DFT results

Crystal & Case & Functional & Remark & Vertical EA [eV] \\
\hline
gaseous NbO(OH) & name: hydroxooxoniobium & ωB97M-V//ωB97X-D3(BJ) & not checked against measurements; spin-contaminated & 0.94 \\